The neutral hydrogen interstitial in ordered Ge1.5Si1.5N4 [P-6] (28-atom supercell) was studied in DFT (PBEsol), where its maximum host-atom displacement equals 0.163 Å.
The neutral hydrogen interstitial in willemite-II Si3N4 (28-atom supercell) was studied in DFT (r2SCAN), where its maximum host-atom displacement equals 0.086 Å.
Within DFT (PBEsol), the neutral gallium self-interstitial in rhombohedral GaF3 (32-atom supercell) is found to have a maximum host-atom displacement of 0.341 Å.
The neutral carbon self-interstitial in Si4Ge3C [P-43m] (32-atom supercell) was studied in DFT (PBEsol), where its maximum host-atom displacement equals 0.696 Å.
A neutral Si interstitial in Co2Ni3Si10 [C2/m] (45-atom cell) was studied in DFT (PBE) (remark: doubtful: the result may have an error that comes from the set-up or the analysis), where its maximum host-atom displacement equals 2.671 Å.
Within DFT (PBE), a neutral carbon-site vacancy (4-fold site) in SnSi2C3 [Imm2] (30-atom supercell) is found to have a maximum host-atom displacement of 0.215 Å.
Within DFT (PBE), the neutral hafnium self-interstitial in ordered Hf0.5Zr0.5C [R-3m] (28-atom supercell) is found to have a maximum host-atom displacement of 0.455 Å.
Within DFT (PBE), a neutral H interstitial in GeSi3 [P21/m] (32-atom cell) is found to have a maximum host-atom displacement of 0.446 Å.
Within DFT (PBE), a neutral O vacancy (next to 2 Zr) in HfZrO4 [P-4m2] (under +2.4% of biaxial strain in the (001) plane, 24-atom cell) is found to have a maximum host-atom displacement of 0.086 Å.
Within DFT (r2SCAN), a neutral Li interstitial in 2H-SiC [P63mc] (under -0.75% of biaxial strain in the (0001) plane, 48-atom cell) is found to have a maximum host-atom displacement of 0.103 Å.
Within DFT (PBE), the neutral hydrogen interstitial in spinel CdIn2O4 [Fd-3m] (28-atom supercell) is found to have a maximum host-atom displacement of 0.428 Å.
Within DFT (PBEsol), a neutral Si interstitial in GeSi4 [R3m] (40-atom cell) is found to have a maximum host-atom displacement of 0.208 Å.
Within DFT (PBEsol), a neutral Tl interstitial in B2 MgTl [Pm-3m] (32-atom cell) is found to have a maximum host-atom displacement of 0.863 Å.
Within PBE+D3(BJ), the neutral tellurium self-interstitial in ZrTe2 [P-3m1] (27-atom supercell) is found to have a maximum host-atom displacement of 0.305 Å.
Within PBE+D3(BJ), the neutral hydrogen interstitial in 2H epsilon-GaSe (32-atom supercell) is found to have a maximum host-atom displacement of 0.341 Å.
Within DFT (PBEsol), the neutral arsenic self-interstitial in wurtzite AlAs (36-atom supercell) is found to have a maximum host-atom displacement of 1.403 Å.
The neutral carbon interstitial in ordered Hf0.75Zr0.25N [Pmmm] (32-atom supercell) was studied in DFT (r2SCAN), where its maximum host-atom displacement equals 1.375 Å.
Within DFT (PBEsol), a neutral P-on-S antisite (site 2 of 3) in TiP2S6 [Fdd2] (36-atom cell) is found to have a maximum host-atom displacement of 0.142 Å.
The neutral boron interstitial in delta3-MoN (32-atom supercell) was studied in DFT (PBE), where its maximum host-atom displacement equals 0.245 Å.
Within DFT (r2SCAN), the neutral lithium interstitial in cubic RuTe2 (24-atom supercell) is found to have a maximum host-atom displacement of 0.248 Å.
The neutral oxygen interstitial in ordered Hf0.5Zr0.5N [P-6m2] (36-atom supercell) was studied in DFT (PBEsol), where its maximum host-atom displacement equals 0.269 Å.
Within DFT (PBEsol), the neutral oxygen interstitial in K3ClI2 [C2/m] (biaxially strained by +2.4% in the (11-20) plane (ordered-cell indices), supercell of 24 atoms) is found to have a maximum host-atom displacement of 0.719 Å.
Within DFT (PBEsol), the neutral rhenium self-interstitial in hcp Re (36-atom supercell) (remark: doubtful: the cell's symmetry or starting geometry may have kept it from a lower structure) is found to have a maximum host-atom displacement of 0.451 Å.
Within DFT (r2SCAN), a neutral La interstitial in LaB6 [Pm-3m] (28-atom cell) is found to have a maximum host-atom displacement of 0.610 Å.
The neutral carbon interstitial in Fe2CoNiB2 [Fmm2] (36-atom supercell) was studied in DFT (PBEsol), where its maximum host-atom displacement equals 0.428 Å.
Within DFT (r2SCAN), a neutral H interstitial in thortveitite-type Mg2As2O7 [C2/m] (33-atom cell) is found to have a maximum host-atom displacement of 0.343 Å.
The neutral aluminum self-interstitial in In3GaAl2P6 [P-4m2] (24-atom supercell) was studied in DFT (PBE), where its maximum host-atom displacement equals 0.444 Å.
A neutral copper-site vacancy (6-fold site) in Mg3PdCu8 [P-4m2] (24-atom supercell) was studied in DFT (PBEsol), where its maximum host-atom displacement equals 0.136 Å.
A neutral oxygen-site vacancy (site 1 of 4) in CuH2AsO4 [Pna21] (32-atom supercell) was studied in DFT (PBE), where its maximum host-atom displacement equals 1.023 Å.
Within DFT (PBE), the neutral hydrogen interstitial in InN (36-atom supercell) is found to have a maximum host-atom displacement of 0.675 Å.
Within DFT (PBEsol), a neutral B interstitial in LaAu [Cmcm] (under -0.5% of biaxial strain in the (001) plane, 24-atom cell) is found to have a maximum host-atom displacement of 0.173 Å.
Within DFT (r2SCAN), the neutral lithium interstitial in ordered Mg0.5Cd0.5GaAlO4 [Imm2] (28-atom supercell) is found to have a maximum host-atom displacement of 1.271 Å.